{"formula": "Fe solute atom at the Σ9 (114) symmetric tilt grain boundary about the [11̄0] axis in body-centred cubic Mo", "case": "area per solute atom of 0.84 nm²", "xc": "PBEsol", "remark": "the same calculation in r2SCAN missed its lab check", "minimum segregation energy over all sites, relative to a substitutional site in bulk Mo (negative if bound) [eV]": -1.22}